First-principles data

1. Cs2SnCl2At2 in I4/mmm, at 2 GPa: DFT (PBEsol) electron effective mass m* 0.20 m₀
2. tetragonal Ir<sub>3</sub>Al in I4/mcm, no. 140, biaxial ε<sub>∥</sub> = +1%, (001) plane: DFT (PBEsol) mean atomic volume 14.1 A^3/atom